SrRh₄Zn₈ in I4/mmm by DFT (r2SCAN) → D(EF) 0.34 per eV per atom
Ca₂Mg(BO₃)₂ in R3̄m by DFT (r2SCAN) → V/N 10.5 Å³/atom
Ba(BF₄)₂ in R3̄m by DFT (r2SCAN) → nearest-neighbour bond length d(B–F) 1.38 Å, nearest-neighbour bond length d(Ba–F) 2.72 Å
CuFeAlO₄ in P2₁ by r2SCAN+U → nearest-neighbour bond length d(Fe–O) 1.84 Å, nearest-neighbour bond length d(Al–O) 1.85 Å, nearest-neighbour bond length d(Cu–O) 1.92 Å